Calculated properties

crystal & symmetry & system & theory & remark & result \\
\hline
CaMgSi$_2$O$_6$ in the amorphous state & - & reaction Mg-O + HF → Mg-F + H-O of one molecule with one Mg-O bond, at one 1.91 Å bond picked for a low product, with the attacked Mg bonded to 5 O, and the leaving O to 1 Si, 1 Mg and 1 Ca at angles of 98° and 123° to the bond & r2SCAN+rVV10 & a learned potential made the glass; the molecule falls apart with no barrier; the attacked bond doesn't fully break & calculated zone-center band gap of the reacted supercell 4.55 eV \\
niobium diboride & P6/mmm & Pd$_{Nb}$ & r²SCAN & not checked against measurements; the ideal crystal is unstable in this method & solution energy of Pd relative to bulk Pd and bulk Nb 2.95 eV \\
Mn substituting for Ru at the Σ9 (221)[1$\bar{1}$0] symmetric tilt grain boundary in CsCl-type RuAl & - & area per solute atom of 0.80 nm² & RPBE & not checked against measurements; the fracture surfaces are metastable & solute-induced change in the work of separation per solute atom in the Rice-Wang model, lowest-energy site on either fracture surface (negative = embrittling) -0.83 eV \\
one O atom on a free-standing trigonal-prismatic (1H) MoS$_2$ monolayer with one missing S in each face at the closest possible spacing & - & - & r2SCAN+rVV10 & bonds of the sheet break open; only between two bound sites, not for getting free; assumes that the spin changes freely; leaving the opening costs more & zero-point vibrational correction to the crossing barrier from the adsorbed minimum -0.02 eV \\
Ga-Zn-O in the amorphous phase (Ga:Zn at. ratio 5:1) & - & O atom (bonded to 2 Ga and 1 Zn; 3.51 Å from the defect) at an O vacancy (charge +2; the missing O was bonded to 2 Ga and 1 Zn; nearest metals Ga at 1.8 Å, Zn at 2.4 Å, Ga at 2.5 Å, Ga at 3.2 Å and Ga at 3.5 Å) & r²SCAN & such values missed their lab check; a learned potential made the glass & nuclear quadrupole coupling constant C_Q of ¹⁷O -5.76 MHz; EFG asymmetry parameter η 0.10 \\
(101) face of alpha-cristobalite SiO$_2$ carrying 4.9 hydroxyls per square nanometre as single silanols & - & C atom (in a molecule with no bond to the surface; bonded to 3 H and Ga) of intact adsorbed GaMe, adsorption density 0.61 nm⁻² & r2SCAN on r2SCAN+rVV10 geometries & at best metastable, as a reacted form is lower & ground-state partial charge on C from Bader analysis -0.43 e; final-state partial charge on C from Bader analysis, including the charge of the core hole -1.19 e; Bader electron gain ΔN of the adsorbate in response to core ionization (overestimates the transferred charge) 0.14 \\
monoclinic β-Ga$_2$O$_3$ (C2/m) with 1.67% of the Ga atoms replaced by Nb (6.3×10²⁰ cm⁻³) & - & neutral dopants periodically arranged on C$_s$ sites with 6-fold oxygen coordination, undoped lattice constants from r2SCAN, SOC omitted & LAK on r2SCAN geometries & the same calculation in HSE06 missed its lab check; dopant states pin the Fermi level, so the carrier count is an estimate & calculated E$_g$(doped) − E$_g$(undoped), taken between host-like band edges 0.063 eV \\
reaction Rh(acac)(cod)* → Rh(cyclo[CH2CH2CHCHCH2CHCHCH])(acac)* + H* on Rh(211) precovered with 7.9 NH per nm² & - & 1.78 nm² cell, acac: acetylacetonate, cod: 1,5-cyclooctadiene & rev-vdW-DF2 & this method missed its lab check on clean surfaces' barriers; the surface itself rearranges; the clean surface was searched harder than the layer; it binds differently on the clean surface & TS energy shift, covered minus clean surface, gas-referenced 3.16 eV \\
ferroelectric o-phase (Pca21) ZrO$_2$ (001) layer between two grounded Mo (110) contacts & - & 8 cation planes thick, bcc Mo strained to fit the film, abrupt single-domain model, polarization counted from cubic fluorite, with 1/2 O added for each outermost cation at its top interface, polarized toward the top interface, at the interface that the polarization points toward & r2SCAN+rVV10 & not checked against measurements & distance between the film's outermost cation plane and the first electrode plane 2.71 Å; first-layer buckling of the electrode 0.34 Å; electrode Bader charge (half nearest the interface) 3.65 e/nm²; ⟨q$_{Bader}$⟩ of the film's outermost O atoms -1.26 e; maximum O–cation rumpling at the film's termination (positive for O outward) 1.36 Å \\
rhombohedral LaAlO3 & R-3c & vanadium (V, which isn't a vacancy) on Al's site, net spin 2 μB at charge 0 and 3 μB at charge -1 & HSE06 & such energies were too low in their lab check & photon energy of vertical emission on electron capture at charge 0, if radiative 0.19 eV; E$_{opt}$ (vertical), electron photoionization to the conduction band from charge -1 2.16 eV; photon energy of vertical emission on hole capture at charge -1, if radiative 3.30 eV; vertical photoionisation energy for hole release from charge state 0 5.28 eV \\
a-InGaZnO (In:Ga:Zn = 1:1:2) & - & O atom (bonded to 1 In, 1 Ga and 2 Zn at 1.84 to 2.26 Å), defect-free, melt-quenched sample 8 & r²SCAN & such values missed their lab check; a learned potential made the glass & nuclear quadrupole coupling constant C_Q of ¹⁷O -1.63 MHz; EFG asymmetry parameter η 0.76 \\
prereaction complex for gas-phase formation of Hf(HCOO)I$_3$ and HI from HfI$_4$ and HCOOH by protonolysis & - & multiplicity = 1 & ωB97X-D3(BJ) & - & S − ΣS(free reactants) at 298 K, 1 bar -149.1 J/(mol K); Hirshfeld charge of the first reactant fragment -0.19 e \\
reaction of gaseous AlH(C$_2$H$_5$)$_2$ with AlH$_3$ to give two molecules of AlH$_2$(C$_2$H$_5$) & - & - & CCSD(T)//ωB97X-D3(BJ) & not checked against measurements & ΔH$_r$(T = 298 K) 0.7 kJ mol⁻¹ \\
a-InGaZnO (In:Ga:Zn = 3:1:1) & - & In atom (bonded to 5 O at 2.08 to 2.22 Å), defect-free, melt-quenched sample 5 & r²SCAN & such values missed their lab check, which had only other elements; a learned potential made the glass & quadrupole coupling constant C_Q of ¹¹⁵In 366 MHz; EFG asymmetry parameter η 0.44 \\
wurtzite beryllium oxide & P6$_3$mc & Gd$_{Be}$, chemical potentials referenced to the elemental phases & HSE06 & the guest's 4f shell is frozen; not checked against measurements & energy of defect formation with the Fermi level at the gap centre 4.46 eV; ground-state defect charge for E$_F$ − E$_V$ = E$_g$/2 1 e; defect formation energy of the +1 charge state for E$_F$ at the valence band edge -0.33 eV; defect formation energy of the 0 charge state for E$_F$ at the valence band edge 7.27 eV; defect formation energy of the -1 charge state for E$_F$ at the valence band edge 15.43 eV; defect formation energy of the -2 charge state for E$_F$ at the valence band edge 23.92 eV \\
O vacancy with 2 H atoms added near the interface between SiO$_2$ and GaN(1$\bar{1}$00) & - & 0.7 Å into the a-SiO$_2$ from interface 1 & TASK & one site in one model; one charge is only metastable; includes a wider rearrangement of the stack; the same calculation in HSE06 missed its lab check & (+2/+1) charge transition level above the VBM of GaN 3.34 eV \\
Ce-alloyed polar Pca2₁ ZrO$_2$ with Ce on 6.25% of cation sites & - & (111)-oriented film at +1% epitaxial strain, biaxial, one Zr$_{30}$Ce$_2$O$_{64}$ special quasirandom structure, uniform switching through the Pbcm phase, oxygen ions passing through the cation planes & r2SCAN+rVV10 & not checked against measurements & barrier height for polarization switching 139.2 meV per formula unit; energy of the polarization-reversed state with respect to the starting state, for a fixed dopant arrangement -2.7 meV per formula unit; spontaneous polarization P$_s$ (half the switched charge along c) 69.9 μC cm⁻²; out-of-plane spontaneous polarization 40.3 μC cm⁻² \\
Se-for-anion substituted P42/nmc ZrO$_2$, 1.56% of the anion sites & - & Zr$_{32}$O$_{63}$Se supercell, cell shape and volume relaxed to zero stress & HSE06 on r2SCAN+rVV10 geometries & the same calculation in r2SCAN+rVV10 missed its lab check & energy relative to the polar orthorhombic Pca2_1 phase 35.5 meV per formula unit \\
hafnium diboride & P6/mmm & neutral v$_{B}$, B chemical potential set to that of the pure element & r²SCAN & not checked against measurements & formation energy 2.89 eV \\
ferroelectric orthorhombic hafnium oxide & - & Sc$_{Hf}$–F$_{O}$ center, charge -1, spin 1/2, on the O site with 3 Hf at a mean 2.10 Å, about C1 symmetry, nucleus: Hf with 7 O at 2.04 to 2.26 Å, 5.93 Å from the atom with the most spin & DD-PBE0 on HSE06 geometries & this charge is never the stable one; the electron may be partly the host's own & atomic spin population (Voronoi partitioning) 0.004 electrons \\
O vacancy near the interface in HfO$_2$/SiO$_2$/Si(001) & - & d = 0.9 Å on the amorphous HfO$_2$ side of interface 3 (second SiO$_2$/HfO$_2$ interface), bonded to 2 Hf and 1 Si & HSE06 & one site in one model; one charge is only metastable; this method missed its lab check & energy level above the valence band of silicon for a vertical change of charge state from +1 to 0 1.40 eV; relaxation energy after the vertical transition from charge +1 to 0 1.68 eV; configuration-coordinate difference ΔQ between the +1 and 0 charge states 6.5 amu^½ Å \\
diamond cubic Si & Fd-3m & Au on Si's site next to interstitial Mn, charge -1, spin 5/2, about C3v symmetry, nucleus: Si with 3 Si at 2.32 Å and 1 Au at 2.33 Å, 4.84 Å from the atom with the most spin & PBEsol on HSE06 geometries & not a gapped ground state in this method; sensitive to the k-mesh; the isotropic part lacks core polarization & A$_{iso}$(²⁹Si) 2.37 MHz; ²⁹Si anisotropic hyperfine parameter b (with A∥ = a + 2b) -0.45 MHz \\
a regular Si-Si bond with added H and Cl near the interface of Si4O5N2 on Si(001) & - & 1.0 Å into the Si from interface 1 & HSE06 & one site in one model; one charge is only metastable; its rebonding leaves an atom further out short of a bond; the defect moves or rebonds away from this site; this method missed its lab check & E(-1/-2) − E$_V$, with E$_V$ of Si 1.64 eV \\
hydroxylated wurtzite ZnO(10$\bar{1}$0) with 3.0 terminal OH, 3.0 bridging OH and 3.0 H$_2$O per nm² & - & reaction O-H* + ZnEt2 → O-ZnEt* + C2H6 (first ligand exchange), in-plane supercell area 1.34 nm² & r2SCAN+rVV10 & - & Zn-O internuclear distance across the new bond in the optimized product structure 2.02 Å \\
Ge(001)-(2×1), bare except at the reaction site & - & reaction AsH* → As* + H* (decomposition of an adsorbed fragment; the group's H moves to a surface Ge atom that is three or more bonds from its site) bridging neighbouring atoms of two dimers in one row (Ge and Ge), in-plane supercell area 2.56 nm² & rev-vdW-DF2//r2SCAN+rVV10 & not checked against measurements; other bonds change too; the surface rearranged as it relaxed & energy of reaction -0.26 eV \\
HZO & Pc & Rh$_{Hf}$, polar orthorhombic phase, Hf and Zr in alternate (001) planes, charge +1, spin 1, about C1 symmetry, nucleus: O with 1 Rh at 1.95 Å, 1 Hf at 2.07 Å and 1 Zr at 2.22 Å, 1.95 Å from the atom with the most spin & HSE06 & - & ¹⁷O hyperfine coupling (A$_{xx}$ + A$_{yy}$ + A$_{zz}$)/3 -4.46 MHz; electron–nuclear dipolar coupling constant T for ¹⁷O (A∥ = A$_{iso}$ + 2T) -5.71 MHz; ¹⁷O NQCC -6.61 MHz; EFG asymmetry parameter η 0.29; atomic spin population (Voronoi partitioning) 0.048 electrons; local s-channel spin population (PAW-sphere projection) 0.001 electrons \\
graphene-supported Mo_3 cluster & - & most stable structure located, not reacted with the substrate & PBEsol & the same calculation in r2SCAN+rVV10 missed its lab check; the program warned about an electronic state & single-atom removal energy, referenced to an isolated adatom on the surface 3.80 eV \\
Be-substituted InAlP$_2$ (P-4m2, 12.5% of the In sublattice, dopant concentration 1.4×10²¹ cm⁻³) & - & ordered alloy supercell, periodic charge-neutral doping, pristine r2SCAN lattice constants, SOC not included & LAK on r2SCAN geometries & not checked against measurements & energy of the conduction valley at 0.21 along Γ→Z above the CBM, undoped host 0.137 eV; Δ(E$_{valley}$ − E$_{CBM}$) on doping for the conduction valley at fraction 0.21 from Γ toward Z -0.029 eV; energy of the conduction valley at R relative to the band edge in the undoped host 0.324 eV; change in the R-point conduction valley energy measured from the band edge due to doping -0.030 eV \\
bare θ-TaN(0001), ending in Ta & - & surface Ta atom (bonded to 3 N, and to O and 2 C of the adsorbate; 0.1 Å above the adsorbate-free surface's top heavy atom) beside reacted Mo(CO)6 (split into C5MoO5 (on Ta) and CO (on Ta)), adsorption density 1.12 nm⁻² & PBEsol ΔSCF on r2SCAN+rVV10 geometries & its lab check passed, but had no case like this; the surface is metastable, as it has a lower form; its calibration, in a metal, may not carry over; other products may be lower & binding energy of the Ta 4f7/2 photoemission line (zero at the Fermi level, calibrated using one measured line) 23.41 eV \\
N vacancy near the Si$_3$N$_4$-on-Si(001) interface after Cl addition to the defect & - & depth in Si = 0.1 Å, relative to interface 1 & HSE06 & one site in one model & net spin magnetic moment in charge state -2 0.00 μ_B; shortest bond length of the Cl atom, to Si, charge state -2 2.102 Å; Q(Cl) from IAO analysis, charge state -2 -0.28 e \\
thermal atomic layer deposition of iridium on Ir(111) from Ir(hfac)(CO)$_2$ followed by O$_2$ and then H$_2$ & - & doses: 10 Pa for 2 s then 100 Pa for 10 s then 100 Pa for 10 s, with 5 s purges, hfac: hexafluoroacetylacetonate & a mean-field microkinetic model on optB88-vdW//rev-vdW-DF2 (worse than guessing on published processes) & this model missed its lab check; the model has no sink for the precursor's carbon, so any that stays limits growth; self-limited growth; the outcome rests on a by-product's vapour pressure, which is very unsure & net growth per cycle (GPC) of Ir at 400 °C 1.0 atoms/nm² \\
corundum (alumina) & - & Cu$_{i}$–Ca$_{Al}$ center, charge +2, spin 1, about C1 symmetry, nucleus: Cu with 6 O at 1.87 to 1.92 Å and 1 Al at 2.27 Å, part of the defect and with the most spin & HSE06 & not checked against measurements & copper-63 quadrupolar coupling constant 13.4 MHz; EFG asymmetry parameter η 0.05 \\